When SrCaAu2Al2 (P-3m1) is calculated with r2SCAN meta-GGA, the formation energy per atom is -0.66 eV per atom.